First-principles data

Crystal, Space group, System, Functional, Remark, Result
Sr2CrTaO6 (strontium chromium tantalum oxide), P4/mcc, -, PBEsol+U, not the ground state, net magnetic moment μ 0.30 μB per atom
ZrV2N (zirconium vanadium nitride), P4/nmm, -, r2SCAN, -, bulk elastic modulus 217 GPa
CsIn3 intermetallic, I-4m2, -1% uniaxial strain along [001], HSE06, -, average lateral strain 0.177 %
CsCaBi, P4/nmm, at 3 GPa, SG4, -, polycrystalline shear modulus in the Voigt-Reuss-Hill approximation 7.63 GPa; Hill-averaged Young's modulus 21.05 GPa; C11 44.62 GPa; C12 18.61 GPa; C13 22.84 GPa